DFT results

| crystal | case | functional | remark | result |
|---|---|---|---|---|
| clean (100) surface of TiN | reaction MoOCl4 → MoOCl3* + Cl* at a full inhibitor layer of ethanol (bound by EtOH → C2H5O* + ½ H2; 6.7 per nm²), slab cell with a surface area of 1.78 nm² | rev-vdW-DF2//r2SCAN+rVV10 | not checked against measurements; a product has no bond to the surface, and might desorb | reaction energy (from the separated reactants to the adsorbed products) -1.14 eV |
| hydroxylated wurtzite ZnO(0001) (5.6 bridging OH nm⁻²) | reaction O-H* + Zr(NMe2)4 → O-Zr(NMe2)3* + HNMe2 (first ligand exchange), lateral cell area of 1.08 nm² | HSE06-D3(BJ)//r2SCAN+rVV10 | not checked against measurements; other bonds change too; the polar slab has an unscreened field | reaction energy (from the separated reactants to the separated products) -3.18 eV; reaction energy (from the separated reactants to the adsorbed products, before desorption) -3.50 eV; desorption energy of the gaseous product 0.32 eV |
| a-Al2O3 with an OH site density of 7.2 sites/nm² | reaction O-[C2H6ClSi]* + MoCl5 → O-MoCl4* + [C2H6ClSi]Cl at a full inhibitor layer of dichlorodimethylsilane (bound by SiMe2Cl2 + H* → SiC2H6Cl* + HCl; 3.6 per nm²), less one molecule per cell,, slab cell with a surface area of 1.11 nm² | optB88-vdW//r2SCAN+rVV10 | not checked against measurements; one patch of a glass that a learned potential made; the separated products may be too high; the slab has a lower form | reaction energy (from the separated reactants to the separated products) -0.38 eV |
| reaction Ti(C6H6)* → Ti* + C6H6* on Si-terminated C54-TiSi2(111) | - | RPBE//rev-vdW-DF2 | this method puts whole depositions too far uphill | reaction energy (each species adsorbed separately) 1.14 eV |